First-principles data

| crystal | symmetry | theory | remark | mixing enthalpy with respect to R3m Sn₃Ge₂ and R3m Sn₃Si₂ [meV atom⁻¹] |
|---|---|---|---|---|
| Sn3SiGe | R3m | vdW-DF2 | doubtful: it includes the strain energy of another functional's geometry | 6.578 |
| Sn6SiGe3 | R3m | GFN1-xTB (tight binding) | doubtful: it includes the strain energy of another functional's geometry | -31.20 |
| Sn₆Si₃Ge | R3m | GFN1-xTB (tight binding) | doubtful: it includes the strain energy of another functional's geometry | -24.20 |